* Co6Rh [R-3]: DFT (r2SCAN) volume 11.4 Å³ per atom
* HSi2O3Br [P1]: rev-vdW-DF2 calculated excess of a free layer's least direct gap over its band gap 0.00 eV, depth of a free layer's highest filled level below the vacuum's 7.35 eV, step in the vacuum level across a free layer 0.65 eV, calculated excess of a free layer's band gap over the crystal's 0.06 eV, net moment of a free layer 0 μB per nm²
* PdICl [Pc]: r2SCAN+rVV10 calculated band gap 0.38 eV
* Na5MgGeSb [P-6m2]: HSE06 with spin-orbit coupling excess of the least direct gap over the band gap by HSE06 with spin-orbit coupling 0.00 eV, narrowing of HSE06's band gap by spin-orbit coupling 0.08 eV
* CuNi2F6 [P42/mnm]: DFT (r2SCAN) largest atomic moment 1.69 μB, magnetisation 0.00 T, lead of parallel spins over the best other order -32 meV per magnetic atom
* Sr3Os2O9 [R-3m]: DFT (r2SCAN) density 7.43 g/cm³, energy above competing phases -3 meV/atom, cohesive energy 5.50 eV/atom, states at Fermi level 0.42 per eV per atom
* NiAs-type CoS [P63/mmc]: DFT (PBE) net magnetic moment 0.00 μB per atom
* K2V2HCl5 [Amm2]: r2SCAN+rVV10 formation energy -1.72 eV per atom